CsPtF6 (R-3m), -2% uniaxial deformation along [1-100]; PET-MAD-S 1.6 (machine-learned potential); V/N: 18.2 Å³/atom
Sn3GeO8 (C222); DFT-PBEsol; V/N: 12.9 Å³/atom
K2PdCd2Cl8 (C2/m); DFT (r2SCAN); V/N: 25.7 Å³/atom
TiSnPt2S8 (C2/m), +1.6% uniaxial strain along [001]; PET-OMAD-S+D3(BJ) (machine-learned potential); V/N: 19.1 Å³/atom
InGa5B2P8 (R3m), +1.6% uniaxial deformation along [0001]; DFT (r2SCAN); V/N: 18.9 Å³/atom
Sr3IrC3P2N (Pm); hybrid DFT (HSE06); V/N: 21.7 Å³/atom
ScCuAlSn (Pmmm); OFR2; V/N: 17.5 Å³/atom
Mn5Ni6Al (Immm); DFT (r2SCAN); V/N: 12.3 Å³/atom
Sb3Se4 (P63/m); DFT (r2SCAN); V/N: 28.5 Å³/atom
CaScSb2 (I4/mmm), biaxially strained by +2.4% in the (001) plane; r2SCAN+rVV10; V/N: 29.0 Å³/atom
Y2Pt4ZnGa3 (P-4m2); SevenNet-0 (machine-learned potential); V/N: 18.6 Å³/atom
RuNi3Al4 (P4/mmm); TM; V/N: 12.1 Å³/atom
Ge7Si (P-4m2); rev-vdW-DF2; V/N: 23.6 Å³/atom
Al8SiCN4S2 (Amm2), -1.5% uniaxial strain along [100]; MACE-MPA-0 (machine-learned potential); V/N: 13.9 Å³/atom
MnPd2Al4 (R-3m); DFT (r2SCAN) (remark: doubtful); V/N: 15.4 Å³/atom
Mg2C (Fm-3m), biaxially strained by -1.5% in the (001) plane; hybrid DFT (HSE06); V/N: 12.8 Å³/atom